DFT results

Formula & Symmetry & Method & Debye characteristic temperature from elastic data [K] \\
\hline
MgZn$_2$HgSTe$_3$ & Pm, no. 6 & SOGGA & 194.6 \\